Calculated properties

[WC] AuSn2 (I4/mcm): density of states within about 0.2 eV of the Fermi level = 0.402 states/eV per atom
[r2SCAN meta-GGA] Co4Pd (Immm): density of states within about 0.2 eV of the Fermi level = 0.753 states/eV per atom, spin polarisation near the Fermi level = -67.77 %, largest spin moment on one atom = 2.066 μB
[PBE0] InAlPAs (P3m1), sheared by +3% between the [1-100] and [0001] axes: computed band gap = 2.34 eV
[r2SCAN meta-GGA] Ga3AlAs2Sb2 (R3m), -2% uniaxial strain along [1-100] (remark: without LO-TO splitting): top optical phonon = 365 cm-1